Simulation summary

When AlB2-type yttrium disilicide (+2.4% uniaxial strain along [1-100]) is calculated with DFT (r2SCAN), the mean transverse strain ε_trans is -1.417 %.

We ran hybrid DFT (HSE06) on delafossite LaCuO2 (R-3m, #166) (+2% uniaxial strain along [11-20]) and found that its mean transverse strain ε_trans is -0.543 %.

We ran hybrid DFT (HSE06) on KIrS2 (potassium iridium sulfide) (R3m, #160) (-1.5% uniaxial strain along [0001]) and found that its mean transverse strain ε_trans is 0.255 %.

When Sn3S2Se4 (P3m1, #156) (+0.5% uniaxial strain along [0001]) is calculated with r2SCAN+D3(BJ), the mean transverse strain ε_trans is -0.038 %.

We ran DFT (PBEsol) on α-Ti (P63/mmc) (+2% uniaxial strain along [0001]) and found that its mean transverse strain ε_trans is -0.604 %.

We ran DFT (r2SCAN) on La2O2Te (lanthanum oxytelluride) (I4/mmm, #139) (+0.75% uniaxial strain along [110]) and found that its mean transverse strain ε_trans is -0.193 %.

We ran DFT (r2SCAN) on HgZn3Se2Te2 (P3m1, #156) (+1.5% uniaxial strain along [11-20]) and found that its mean transverse strain ε_trans is -0.440 %.

We ran DFT (r2SCAN) on Sn2Si3C4Ge (P3m1) (+0.5% uniaxial strain along [11-20]) and found that its mean transverse strain ε_trans is -0.092 %.

We ran DFT (r2SCAN) on MnPtCu2 intermetallic (I4/mmm, #139) (+4.5% uniaxial strain along [110]) and found that its mean transverse strain ε_trans is -1.520 %.

We ran DFT (r2SCAN) on MgZnO2 (R3m) (-3% uniaxial strain along [11-20]) and found that its mean transverse strain ε_trans is 0.978 %.

When GeSbSe3 (R-3) (+1% uniaxial strain along [1-100]) is calculated with r2SCAN+D3(BJ), the mean transverse strain ε_trans is -0.325 %.

We ran r2SCAN+D3(BJ) on Hf2ZrSe2Te4 (P3m1, #156) (-1.6% uniaxial strain along [11-20]) and found that its mean transverse strain ε_trans is 0.306 %.